First-principles data

Ba<sub>2</sub>Nb<sub>5</sub>O<sub>9</sub> (space group P4/mmm, no. 123), Hf dopant on a Nb site (4-fold site), with 20% hafnium; AM05; density of states within about 0.4 eV of the Fermi level 0.272 states/eV per atom